* ThPb [I41/amd]: r2SCAN ω$_{p}$ 4.41 eV, root-mean-square Fermi velocity 5.14 ×10⁵ m/s, resistivity–mean free path product (ρλ) 13.7 ×10⁻¹⁶ Ω m², min. plasma freq. 4.31 eV, ω$_{p}$,max 4.62 eV, figure of merit ρλ along the optimal transport axis 13.5 ×10⁻¹⁶ Ω m²